According to r2SCAN, a P_N center in Mn3SnN (R-3m, #166) (1 in 6) has an average DOS within approximately ±0.4 eV of the Fermi level of 0.431 states/eV per atom, a net spin magnetic moment per cell of 0.001 μ_B and a largest on-site spin moment of 3.225 μ_B. At the B3LYP level, Rb2CdI3Cl (Immm, #71) shows a calculated Eg of 3.24 eV. At the MACE-MPA-0 (machine-learned potential) level, the (1 1 0) surface plane of Ru2FeSn (Fm-3m, #225) (6.5 Å film) shows a γ_surf of 1.64 J/m^2. According to PBEsol, the (0 0 1) surface plane of CoPdSi2 (P2_1, #4) (9.2 Å film) has a vacuum work function of 4.82 eV. At the PBEsol+D3(BJ) level, a N_O center in SrCu2O2 (I4_1/amd, #141) (12.5% N) shows a net spin magnetic moment per cell of 0.925 μ_B and a largest on-site spin moment of 0.195 μ_B. According to PBEsol, the (100) surface of D022 TaAl3 (I4/mmm) (7.7 Å film) has a vacuum work function of 4.41 eV. Measurements on TaAl3 (phase not stated) find a work function of 3 eV (1500 K, approximate). According to r2SCAN, the (110) surface of rutile TiO2 (P42/mnm) (12.9 Å film) has a calculated Eg of 2.47 eV. Experimentally, bulk TiO2 (rutile, P42/mnm) has a band gap of 3.0 eV. According to LDA, the (11-20) surface of HfMoCN (P3m1) (8.9 Å film) has a vacuum work function of 3.91 eV.